Calculated properties

intermetallic RuIn3 [P4_2/mnm], under biaxial strain of +2% in the (110) plane / GGA-PBEsol / E_strained − E_unstrained: 9.227 meV per atom / average in-plane stress (σxx + σyy)/2 (tensile > 0): 3.308 GPa